Relaxed structures from a DFT study of O on Sb's site in Al2SbAs (P-4m2)

They can include metastable forms and reference structures, such as a clean host or a free molecule. Learned potentials proposed many of the starting structures, and made any amorphous part.

A periodic cell (Al48As24OSb23, charge +1), relaxed in r2SCAN+rVV10 with forces of up to 0.21 eV/Å left:
96
Lattice="0 8.3578 11.8363 8.3578 -12.5367 0 8.3578 12.5367 0" pbc="T T T"
Sb 4.165 -4.172 0.007
Sb 8.347 -4.2 0.006
Sb 12.524 -4.171 0.006
Sb 4.162 4.184 0.01
Sb 8.344 4.212 0.009
Sb 12.534 4.185 0.011
Al 8.352 -6.295 1.605
Al 4.172 -2.057 1.559
Al 8.347 -2.083 1.582
Al 12.524 -2.059 1.563
Al 4.179 2.067 1.563
Al 8.357 2.095 1.592
Al 12.534 2.067 1.561
Al 4.172 6.275 1.595
Al 8.342 6.305 1.607
Al 12.525 6.275 1.597
Al 8.361 -10.21 1.831
Al 8.345 10.229 1.802
As 6.248 -2.074 2.941
As 10.443 -2.075 2.941
As 10.456 2.096 2.95
As 6.256 -6.27 2.957
As 10.442 -6.27 2.961
As 2.121 2.053 3.009
As 6.251 2.093 2.95
As 14.595 2.054 2.999
As 6.253 6.276 2.969
As 10.433 6.281 2.961
As 6.229 10.475 2.998
As 10.461 10.481 2.992
Al 6.259 -4.167 4.306
Al 10.428 -4.167 4.309
Al 6.253 0.007 4.312
Al 10.441 0.008 4.309
Al 2.092 4.201 4.348
Al 6.257 4.181 4.332
Al 10.441 4.186 4.326
Al 14.613 4.199 4.342
Al 14.62 -0.009 4.413
Al 6.257 8.339 4.359
Al 10.427 8.342 4.351
Al 10.433 12.526 4.418
Sb 8.341 -4.164 5.907
Sb 8.347 0.024 5.891
Sb 4.173 4.197 5.949
Sb 8.35 4.195 5.929
Sb 12.526 4.194 5.938
Sb 4.147 8.367 5.925
Sb 8.344 8.363 5.948
Sb 12.537 8.373 5.918
Sb 8.35 16.7 5.912
Sb 4.199 -0.016 5.961
Sb 12.495 -0.011 5.955
Sb 8.345 12.517 5.998
Al 8.353 -6.279 7.481
Al 8.35 -2.053 7.483
Al 4.178 2.094 7.53
Al 8.351 2.095 7.507
Al 12.526 2.097 7.524
Al 8.35 6.277 7.545
Al 12.558 6.297 7.539
Al 8.352 14.639 7.541
Al 4.142 6.297 7.551
Al 4.136 10.427 7.557
Al 8.35 10.418 7.582
Al 12.564 10.424 7.561
As 6.313 -2.127 8.909
As 10.386 -2.123 8.906
As 6.27 2.086 8.89
As 10.431 2.089 8.884
As 2.031 6.307 8.899
As 6.242 6.279 8.901
As 10.457 6.278 8.897
As 14.665 6.313 8.892
As 6.233 10.441 8.912
As 10.463 10.44 8.915
As 6.257 14.637 8.892
As 10.441 14.635 8.895
Al 6.242 -0.024 10.221
Al 10.458 -0.019 10.217
Al 2.103 4.209 10.218
Al 6.256 4.178 10.247
Al 10.438 4.178 10.243
Al 14.585 4.213 10.211
Al 1.61 8.356 10.312
Al 6.151 8.357 10.284
Al 10.547 8.354 10.283
Al 15.085 8.354 10.313
Al 6.252 12.544 10.251
Al 10.443 12.543 10.255
O 8.349 -4.201 10.987
Sb 8.351 -0.05 11.808
Sb 3.911 8.364 11.79
Sb 8.348 8.366 11.817
Sb 12.783 8.359 11.79
Sb 8.34 16.768 11.792

A periodic cell (Al24As12OSb11, charge +1), relaxed in r2SCAN+rVV10 with forces of up to 0.26 eV/Å left:
48
Lattice="-4.1789 -8.3578 -5.9181 4.1789 -8.3578 5.9181 -8.3578 4.1789 5.9181" pbc="T T T"
As -6.233 -6.331 -3.053
Al -6.326 -4.202 -1.666
Al -2.161 -4.222 -1.669
Al -2.1 -12.476 -1.648
Al -6.275 -8.361 -1.612
Al -2.12 -8.383 -1.59
Sb -8.504 -4.191 -0.052
Sb -4.16 -12.507 0.015
Sb -4.213 -8.389 0.044
Sb -4.247 -4.177 -0.018
Sb -0.041 -4.137 -0.025
Al -0.029 -14.863 1.333
Al -0.014 -1.793 1.279
Al -8.342 -6.252 1.576
Al -4.167 -6.265 1.591
Al -8.345 -2.113 1.567
Al -4.183 -2.074 1.585
Al -4.237 -10.475 1.683
Al 0.052 -10.429 1.68
Al 0.055 -6.265 1.669
As -10.512 -6.193 2.822
As -10.517 -2.181 2.846
As -2.013 -2 2.825
As -6.271 -2.095 2.949
As -2.085 -10.434 2.969
As -6.258 -6.257 2.956
As -2.063 -6.251 2.963
As -6.362 -10.512 3.095
Al -6.219 -8.343 4.316
Al -1.969 -8.341 4.325
Al -6.246 -4.173 4.325
Al -2.015 -4.119 4.252
Al -6.302 0.002 4.296
Al -6.708 -12.521 4.637
Al 2.497 -8.347 4.649
Sb -8.334 -8.374 5.902
Sb -4.096 -8.349 5.923
Sb -8.346 -4.173 5.925
Sb -4.119 -4.138 5.879
Sb -4.199 0.008 5.899
Sb 0.152 -8.305 5.97
Al -4.153 -6.238 7.497
Al -4.169 -2.069 7.517
Al -0.063 -6.209 7.584
As -6.169 -6.192 8.99
As -2.184 -6.18 9.003
As -6.163 -2.138 9.003
O -4.186 -4.194 11.713

A periodic cell (Al24As12OSb11, charge -1), relaxed in r2SCAN+rVV10 with forces of up to 0.22 eV/Å left:
48
Lattice="-4.1789 -8.3578 -5.9181 4.1789 -8.3578 5.9181 -8.3578 4.1789 5.9181" pbc="T T T"
O -4.496 -8.347 -5.069
Al -4.269 -6.691 -4.371
As -2.151 -10.37 -3.002
As -6.291 -6.287 -2.961
As -2.15 -6.308 -3.01
Al -2.027 -12.51 -1.648
Al -6.335 -8.351 -1.576
Al -2.049 -8.338 -1.57
Al -6.427 -4.188 -1.603
Al -2.141 -4.191 -1.622
Sb -8.712 -4.186 -0.158
Sb -4.121 -12.544 -0.032
Sb -4.19 -8.35 -0.017
Sb -4.285 -4.169 -0.012
Sb -0.048 -3.968 0.041
Al -8.442 -6.213 1.516
Al -8.44 -2.127 1.489
Al -4.136 -10.454 1.562
Al 0.114 -10.538 1.62
Al -4.188 -6.263 1.589
Al 0.108 -6.185 1.643
Al -4.198 -2.033 1.559
Al -0.109 -1.645 1.551
As -6.26 -10.46 2.864
As -2.033 -10.474 2.933
As -6.327 -6.27 2.908
As -2.044 -6.262 2.934
As -6.342 -2.084 2.889
As -2.119 -2.063 2.963
Al -6.811 -12.565 4.133
Al -6.245 -8.401 4.248
Al -6.375 0.028 4.249
Al -1.853 -8.371 4.289
Al -6.279 -4.172 4.272
Al -2.053 -4.174 4.303
Al 3.021 -8.374 4.645
Sb -4.069 -8.398 5.785
Sb 0.39 -8.374 5.808
Sb -8.298 -8.569 5.937
Sb -4.176 -4.184 5.869
Sb -4.281 0.021 5.871
Sb -8.311 -4.171 5.963
Al -4.193 -6.343 7.417
Al 0.031 -6.327 7.44
Al -4.187 -2.06 7.452
As -2.098 -6.303 8.746
As -6.154 -6.247 8.946
As -6.143 -2.129 8.968

A periodic cell (Al24As12OSb11, atomic moments summing to 0.4 μB), relaxed in r2SCAN+rVV10 with forces of up to 0.12 eV/Å left:
48
Lattice="-4.1789 -8.3578 -5.9181 4.1789 -8.3578 5.9181 -8.3578 4.1789 5.9181" pbc="T T T"
As -2.209 -10.361 -3.052
As -2.211 -6.337 -3.059
As -6.298 -6.314 -2.985
Al -2.076 -12.482 -1.65
Al -6.351 -8.367 -1.578
Al -2.088 -8.348 -1.59
Al -6.368 -4.199 -1.634
Al -2.16 -4.232 -1.631
Sb -8.589 -4.191 -0.11
Sb 0.011 -12.7 0.025
Sb -4.157 -12.538 -0.018
Sb -4.212 -8.344 -0.012
Sb -4.275 -4.172 0
Sb -0.071 -4.023 0.049
Sb 0.007 -8.359 0.055
O -0.426 0.002 0.583
Al -0.148 -15.048 1.435
Al -0.165 -1.66 1.443
Al -8.446 -2.115 1.527
Al -4.145 -10.446 1.569
Al -4.21 -6.265 1.601
Al -8.442 -6.234 1.555
Al -4.25 -2.049 1.586
Al 0.101 -10.508 1.669
Al 0.084 -6.225 1.685
As -2.056 -10.46 2.944
As -6.276 -10.427 2.884
As -6.336 -6.264 2.937
As -2.077 -6.26 2.948
As -6.366 -2.092 2.928
As -2.136 -2.05 2.925
As 2.204 -6.343 3.132
Al -6.531 -12.545 4.143
Al -6.27 -8.369 4.292
Al -1.955 -8.36 4.296
Al -6.301 -4.175 4.306
Al -2.071 -4.159 4.29
Al -6.382 0.004 4.294
Al 2.744 -8.367 4.779
Sb -4.117 -8.375 5.848
Sb 0.225 -8.371 5.849
Sb -4.182 -4.171 5.884
Sb -4.284 0.008 5.904
Al -4.213 -6.297 7.463
Al -0.003 -6.306 7.467
Al -4.217 -2.079 7.497
As -2.124 -6.31 8.794
As -6.149 -6.213 9.03

A periodic cell (Al24As12OSb11, charge +1), relaxed in HSE06 with forces of up to 0.13 eV/Å left:
48
Lattice="-4.1789 -8.3578 -5.9181 4.1789 -8.3578 5.9181 -8.3578 4.1789 5.9181" pbc="T T T"
As -2.063 -10.419 -2.905
As -2.082 -6.256 -2.895
As -6.34 -6.246 -2.89
Al -2.092 -12.559 -1.571
Al -2.182 -4.117 -1.559
Al -6.271 -8.332 -1.527
Al -2.123 -8.344 -1.508
Al -6.442 -4.127 -1.518
Sb -4.162 -12.508 0.035
Sb 0.011 -8.345 0.024
Sb -8.674 -4.161 -0.028
Sb -4.287 -4.163 0.033
Sb -0.025 -4.164 -0.028
Sb -4.202 -8.349 0.077
Al 0.02 -10.437 1.64
Al 0.027 -6.26 1.64
Al -8.373 -6.235 1.559
Al -4.18 -6.242 1.639
Al -8.389 -2.078 1.554
Al -4.205 -2.041 1.573
Al -4.197 -10.447 1.659
Al -0.033 -14.263 1.891
Al -0.013 -2.393 1.862
As -6.303 -2.073 2.938
As -6.315 -10.455 2.97
As -2.08 -10.439 2.99
As -2.065 -6.251 2.985
As -6.297 -6.248 2.96
As -2.133 -2.053 3.008
Al -6.741 -12.528 4.331
Al -6.199 -8.361 4.286
Al -1.919 -8.347 4.347
Al -6.272 -4.157 4.315
Al -6.294 0.034 4.265
Al 2.54 -8.348 4.355
Al -2.082 -4.184 4.369
Sb -8.308 -8.351 5.89
Sb -4.089 -8.358 5.872
Sb 0.277 -8.331 5.894
Sb -4.195 -4.161 5.925
Sb -4.232 0.03 5.895
Al -4.188 -6.294 7.474
Al -0.036 -6.263 7.501
Al -4.185 -2.042 7.487
As -6.237 -6.25 8.894
As -2.134 -6.238 8.864
As -6.226 -2.085 8.901
O -4.188 -4.193 10.861

A periodic cell (Al24As12OSb11, net moment 1 μB), relaxed in HSE06 with forces of up to 0.17 eV/Å left:
48
Lattice="-4.1789 -8.3578 -5.9181 4.1789 -8.3578 5.9181 -8.3578 4.1789 5.9181" pbc="T T T"
Al -4.188 -6.416 -4.18
As -2.072 -10.405 -2.879
As -6.318 -6.265 -2.894
As -2.07 -6.259 -2.877
Al -2.066 -12.551 -1.561
Al -6.315 -8.331 -1.519
Al -2.077 -8.334 -1.5
Al -6.423 -4.152 -1.535
Al -2.16 -4.127 -1.542
Sb -4.154 -12.521 0.037
Sb -8.664 -4.164 -0.036
Sb -4.286 -4.156 0.048
Sb -4.202 -8.341 0.058
Sb 0.022 -8.34 0.076
Sb -0.044 -3.994 0.054
Al 0.02 -10.51 1.626
Al -4.19 -10.441 1.64
Al -8.397 -6.216 1.596
Al -4.194 -6.247 1.645
Al 0.02 -6.179 1.63
Al -8.395 -2.09 1.575
Al -4.199 -2.034 1.606
Al -0.01 -1.878 1.721
As -6.307 -10.448 2.956
As -2.077 -10.448 2.986
As -6.307 -6.25 2.983
As -2.07 -6.245 2.987
As -6.311 -2.062 2.963
As -2.128 -2.038 3.015
Al -6.725 -12.531 4.299
Al -6.244 -8.374 4.316
Al -1.919 -8.351 4.341
Al 2.525 -8.358 4.316
Al -6.281 -4.153 4.336
Al -6.342 0.047 4.31
Al -2.065 -4.163 4.357
Sb -4.093 -8.374 5.869
Sb 0.279 -8.342 5.89
Sb -4.181 -4.158 5.923
Sb -4.256 0.047 5.926
Sb -8.319 -8.506 5.96
Al -4.184 -6.303 7.465
Al -0.009 -6.279 7.514
Al -4.195 -2.04 7.492
As -6.24 -6.271 8.88
As -2.126 -6.253 8.853
As -6.241 -2.076 8.899
O -4.186 -4.189 10.791

A periodic cell (Al24As12OSb11, charge -1), relaxed in HSE06 with forces of up to 0.15 eV/Å left:
48
Lattice="-4.1789 -8.3578 -5.9181 4.1789 -8.3578 5.9181 -8.3578 4.1789 5.9181" pbc="T T T"
Al -4.152 -6.911 -4.211
As -2.092 -10.423 -2.859
As -6.264 -6.287 -2.909
As -2.075 -6.266 -2.868
Al -2 -12.564 -1.542
Al -6.339 -8.341 -1.526
Al -2.019 -8.343 -1.505
Al -6.412 -4.195 -1.544
Al -2.101 -4.151 -1.514
Sb -4.129 -12.55 0.023
Sb -4.184 -8.345 0.029
Sb -8.665 -4.176 -0.043
Sb -4.268 -4.16 0.05
Sb 0.052 -12.894 0.12
Sb 0.045 -8.356 0.121
Sb -0.039 -3.814 0.14
Al 0.032 -10.615 1.588
Al -4.162 -10.45 1.608
Al -4.196 -6.263 1.643
Al -8.425 -6.215 1.629
Al 0.025 -6.111 1.595
Al -8.408 -2.11 1.598
Al -4.173 -2.043 1.631
Al 0.012 -1.416 1.702
As -6.277 -10.45 2.926
As -2.058 -10.482 2.973
As -6.309 -6.272 2.994
As -2.059 -6.252 2.976
As -6.307 -2.062 2.973
As -2.09 -2.041 3.003
Al -6.695 -12.552 4.22
Al 2.52 -8.384 4.226
Al -6.28 -8.405 4.342
Al -1.898 -8.372 4.323
Al -6.283 -4.164 4.34
Al -2.05 -4.153 4.337
Al -6.383 0.048 4.346
Sb -4.084 -8.41 5.851
Sb 0.307 -8.373 5.871
Sb -4.167 -4.178 5.921
Sb -4.268 0.051 5.942
Al -4.166 -6.336 7.454
Al 0.047 -6.311 7.513
Al -4.189 -2.05 7.49
As -6.237 -6.324 8.847
As -2.09 -6.292 8.821
As -6.249 -2.071 8.876
O -4.176 -4.209 10.626

A periodic cell (Al24As12OSb11, charge +1), relaxed in DD-RSH-CAM with forces of up to 0.48 eV/Å left:
48
Lattice="-4.1789 -8.3578 -5.9181 4.1789 -8.3578 5.9181 -8.3578 4.1789 5.9181" pbc="T T T"
As -2.063 -10.418 -2.906
As -2.083 -6.257 -2.896
As -6.341 -6.246 -2.891
Al -2.092 -12.559 -1.572
Al -2.183 -4.117 -1.559
Al -6.27 -8.331 -1.529
Al -2.124 -8.344 -1.509
Al -6.447 -4.128 -1.518
Sb -4.162 -12.508 0.035
Sb 0.011 -8.345 0.024
Sb -8.68 -4.16 -0.028
Sb -4.29 -4.162 0.033
Sb -0.025 -4.162 -0.029
Sb -4.203 -8.35 0.078
Al 0.021 -10.438 1.641
Al 0.028 -6.259 1.641
Al -8.373 -6.234 1.559
Al -4.18 -6.242 1.64
Al -8.389 -2.078 1.554
Al -4.205 -2.039 1.573
Al -4.198 -10.448 1.661
Al -0.033 -14.276 1.882
Al -0.013 -2.379 1.853
As -6.304 -2.073 2.937
As -6.317 -10.458 2.973
As -2.079 -10.44 2.991
As -2.065 -6.252 2.986
As -6.297 -6.248 2.959
As -2.132 -2.052 3.006
Al -6.748 -12.528 4.336
Al -6.197 -8.362 4.284
Al -1.915 -8.347 4.347
Al -6.271 -4.157 4.313
Al -6.295 0.035 4.263
Al 2.547 -8.348 4.36
Al -2.082 -4.183 4.368
Sb -8.307 -8.354 5.889
Sb -4.086 -8.359 5.871
Sb 0.284 -8.33 5.894
Sb -4.196 -4.161 5.926
Sb -4.233 0.031 5.894
Al -4.188 -6.295 7.475
Al -0.037 -6.263 7.503
Al -4.186 -2.041 7.488
As -6.236 -6.247 8.896
As -2.135 -6.234 8.866
As -6.226 -2.088 8.904
O -4.188 -4.193 10.867

A periodic cell (Al24As12OSb11, net moment 1 μB), relaxed in DD-RSH-CAM with forces of up to 0.27 eV/Å left:
48
Lattice="-4.1789 -8.3578 -5.9181 4.1789 -8.3578 5.9181 -8.3578 4.1789 5.9181" pbc="T T T"
Al -4.19 -6.403 -4.169
As -2.071 -10.411 -2.876
As -6.319 -6.257 -2.891
As -2.073 -6.256 -2.875
Al -2.058 -12.552 -1.555
Al -6.311 -8.329 -1.528
Al -2.08 -8.335 -1.504
Al -6.433 -4.149 -1.528
Al -2.148 -4.127 -1.538
Sb -4.157 -12.522 0.033
Sb -8.68 -4.159 -0.035
Sb -4.282 -4.155 0.041
Sb -4.203 -8.34 0.057
Sb 0.023 -8.342 0.07
Sb -0.036 -3.996 0.066
Al 0.019 -10.504 1.626
Al -4.191 -10.442 1.64
Al -8.399 -6.212 1.594
Al -4.194 -6.245 1.643
Al 0.023 -6.188 1.629
Al -8.398 -2.089 1.576
Al -4.198 -2.032 1.601
Al -0.008 -1.893 1.734
As -6.309 -10.449 2.956
As -2.078 -10.45 2.988
As -6.307 -6.251 2.98
As -2.069 -6.248 2.987
As -6.31 -2.061 2.959
As -2.129 -2.042 3.015
Al -6.744 -12.532 4.293
Al -6.247 -8.374 4.315
Al -1.917 -8.352 4.345
Al 2.544 -8.357 4.31
Al -6.278 -4.153 4.332
Al -6.343 0.046 4.309
Al -2.074 -4.165 4.357
Sb -4.096 -8.376 5.866
Sb 0.289 -8.341 5.884
Sb -4.186 -4.161 5.931
Sb -4.253 0.051 5.921
Sb -8.314 -8.506 5.971
Al -4.186 -6.309 7.467
Al -0.008 -6.28 7.513
Al -4.194 -2.034 7.49
As -6.239 -6.272 8.882
As -2.127 -6.253 8.851
As -6.237 -2.074 8.899
O -4.186 -4.189 10.783

A periodic cell (Al24As12OSb11, charge -1), relaxed in DD-RSH-CAM with forces of up to 0.50 eV/Å left:
48
Lattice="-4.1789 -8.3578 -5.9181 4.1789 -8.3578 5.9181 -8.3578 4.1789 5.9181" pbc="T T T"
Al -4.152 -6.912 -4.217
As -2.095 -10.423 -2.862
As -6.262 -6.286 -2.911
As -2.078 -6.265 -2.871
Al -1.999 -12.563 -1.543
Al -6.34 -8.341 -1.528
Al -2.018 -8.343 -1.506
Al -6.415 -4.195 -1.545
Al -2.101 -4.152 -1.514
Sb -4.128 -12.55 0.023
Sb -4.185 -8.345 0.028
Sb -8.671 -4.176 -0.045
Sb -4.27 -4.16 0.05
Sb 0.053 -12.897 0.121
Sb 0.046 -8.356 0.124
Sb -0.04 -3.811 0.142
Al 0.033 -10.617 1.59
Al -4.163 -10.451 1.611
Al -4.196 -6.263 1.644
Al -8.426 -6.214 1.629
Al 0.026 -6.109 1.597
Al -8.408 -2.111 1.598
Al -4.174 -2.042 1.631
Al 0.012 -1.415 1.696
As -6.277 -10.452 2.929
As -2.057 -10.482 2.974
As -6.309 -6.272 2.993
As -2.058 -6.253 2.976
As -6.308 -2.062 2.972
As -2.087 -2.041 3
Al -6.701 -12.552 4.224
Al 2.526 -8.385 4.23
Al -6.28 -8.404 4.342
Al -1.894 -8.372 4.323
Al -6.283 -4.164 4.339
Al -2.049 -4.153 4.335
Al -6.385 0.048 4.345
Sb -4.082 -8.411 5.849
Sb 0.314 -8.372 5.871
Sb -4.166 -4.178 5.921
Sb -4.269 0.051 5.941
Al -4.166 -6.337 7.455
Al 0.046 -6.311 7.515
Al -4.19 -2.05 7.492
As -2.091 -6.29 8.823
As -6.236 -6.323 8.85
As -6.249 -2.073 8.88
O -4.176 -4.209 10.63
